DFT results

Crystal  Symmetry  Method  Calculated smallest vertical gap minus fundamental gap at the TASK level [eV]
HgZnSiSe4  I-4  TASK  0.06
AgGa2AsS2  Pnnm  TASK  0.00
BN  P-6m2  TASK  0.21
Sc2GeSe4  R-3m  TASK  0.16
SnO  R3  TASK  0.19
GeS2  P-4m2  TASK  0.06
BaMgO2  P3_121  TASK  0.10
AuAlS2  I-42d  TASK  0.00
Cu2InGaO4  P-3m1  TASK  0.60
CuSiPS  R3m  TASK  1.03
ordered In0.5Al0.5P  P-4m2  TASK  0.44
RaAu2SnS4  I222  TASK  0.03